Calculated properties

GeSSe (space group Cc) / PET-MAD-S 1.6 (machine-learned potential) / shear modulus (Hill average) 15.37 GPa / Young's modulus (Hill average) 37.75 GPa / Poisson's ratio (Hill average) 0.228 / longitudinal speed of sound in a polycrystal 3.354 km/s / transverse speed of sound in a polycrystal 1.991 km/s / elastic Debye temperature 221.0 K
HfZr$_{5}$C (space group Cm) / PET-MAD-S 1.6 (machine-learned potential) / shear modulus (Hill average) 52.32 GPa / Young's modulus (Hill average) 131.5 GPa / highest zone-centre vibration of the computed cell 504.8 cm⁻¹ / energy of mixing from Hf6C and Zr6C in the P-31m structure 0.830 meV/atom / Poisson's ratio (Hill average) 0.256 / longitudinal speed of sound in a polycrystal 4.689 km/s
Zr$_{2}$Ni$_{2}$GeSi (space group P4mm) / MACE-MPA-0 (machine-learned potential) / shear modulus (Hill average) 83.57 GPa / Young's modulus (Hill average) 212.4 GPa / elastic constant C11 237.5 GPa / elastic constant C12 103.0 GPa / elastic constant C13 118.8 GPa / elastic constant C33 232.9 GPa
Sn$_{4}$Ge$_{7}$Pb (space group P3m1) / GFN1-xTB (tight binding) / shear modulus (Hill average) 17.42 GPa / Young's modulus (Hill average) 47.49 GPa / elastic constant C11 76.61 GPa / elastic constant C12 49.63 GPa / elastic constant C13 41.95 GPa / elastic constant C33 103.5 GPa
Pb$_{4}$SnTe$_{5}$ (space group C2/m) / GFN1-xTB (tight binding) / shear modulus (Hill average) 52.47 GPa / Young's modulus (Hill average) 133.7 GPa / Poisson's ratio (Hill average) 0.274 / longitudinal speed of sound in a polycrystal 4.308 km/s / transverse speed of sound in a polycrystal 2.405 km/s / elastic Debye temperature 259.4 K
Zn$_{2}$PBr (space group P$\bar{4}$m2) / PET-OMAD-S (machine-learned potential) / shear modulus (Hill average) 20.98 GPa / Young's modulus (Hill average) 55.14 GPa / elastic constant C11 106.9 GPa / elastic constant C12 17.87 GPa / elastic constant C13 35.22 GPa / elastic constant C33 61.53 GPa
AgSbSe (space group Pnma) / PBEsol / shear modulus (Hill average) 10.97 GPa / Young's modulus (Hill average) 30.48 GPa / Poisson's ratio (Hill average) 0.390 / longitudinal speed of sound in a polycrystal 3.180 km/s / transverse speed of sound in a polycrystal 1.352 km/s / elastic Debye temperature 149.0 K
CsBaF$_{3}$ (space group R3c) / PBEsol / shear modulus (Hill average) 10.96 GPa / Young's modulus (Hill average) 29.41 GPa / elastic constant C11 55.58 GPa / elastic constant C12 32.04 GPa / elastic constant C13 23.76 GPa
LiAl$_{2}$NbO$_{6}$ (space group R3) / SevenNet-0+D3(BJ) (machine-learned potential) / shear modulus (Hill average) 73.14 GPa / Young's modulus (Hill average) 188.5 GPa / elastic constant C11 267.2 GPa / elastic constant C12 122.3 GPa / elastic constant C13 81.59 GPa / elastic constant C33 241.4 GPa
Sr2AuAg (space group P4/mmm) / PET-OMAD-S (machine-learned potential) / shear modulus (Hill average) 18.22 GPa / Young's modulus (Hill average) 46.95 GPa / elastic constant C11 61.23 GPa / elastic constant C12 25.90 GPa / elastic constant C13 25.21 GPa / elastic constant C33 58.27 GPa
ordered Ga$_{0.2}$In$_{0.8}$N (space group I4/m) / r2SCAN / shear modulus (Hill average) 113.6 GPa / Young's modulus (Hill average) 284.6 GPa / elastic constant C11 324.9 GPa / elastic constant C12 118.5 GPa / elastic constant C13 137.4 GPa
CuNb$_{3}$O$_{8}$ (space group C2/c) / MACE-MPA-0 (machine-learned potential) / shear modulus (Hill average) 41.32 GPa / Young's modulus (Hill average) 111.2 GPa / Poisson's ratio (Hill average) 0.346 / longitudinal speed of sound in a polycrystal 5.738 km/s / transverse speed of sound in a polycrystal 2.784 km/s / elastic Debye temperature 404.5 K
AlIn$_{3}$P$_{3}$As (space group Pm) / r2SCAN / shear modulus (Hill average) 36.05 GPa / Young's modulus (Hill average) 92.38 GPa / Poisson's ratio (Hill average) 0.281 / Vickers hardness (empirical estimate) 5.444 GPa / longitudinal speed of sound in a polycrystal 5.133 km/s
Mg$_{2}$Cd$_{4}$SeTe$_{5}$ (space group P3m1) / PET-MAD-S 1.6 (machine-learned potential) / shear modulus (Hill average) 12.55 GPa / Young's modulus (Hill average) 33.95 GPa / elastic constant C11 58.99 GPa / elastic constant C12 29.04 GPa / elastic constant C13 26.24 GPa / elastic constant C33 64.14 GPa
strontium gallate (space group C2) / MACE-MPA-0 (machine-learned potential) / shear modulus (Hill average) 32.17 GPa / Young's modulus (Hill average) 81.97 GPa / Poisson's ratio (Hill average) 0.274 / longitudinal speed of sound in a polycrystal 4.780 km/s / transverse speed of sound in a polycrystal 2.667 km/s / elastic Debye temperature 356.4 K
Nb$_{4}$GaSiN$_{2}$ (space group P$\bar{6}$m2) / PET-OMat-S (machine-learned potential) / shear modulus (Hill average) 60.76 GPa / Young's modulus (Hill average) 163.3 GPa / elastic constant C11 225.9 GPa / elastic constant C12 110.7 GPa / elastic constant C13 188.0 GPa / elastic constant C33 259.8 GPa